DFT results

At the HSE06 level, NaCe2Se4 in I-42d shows a calculated band gap of 0.00 eV.
At the r2SCAN+U level, BaCu2(PO4)2 in P-1 shows a largest on-site spin moment (sphere-integrated) of 0.74 μB.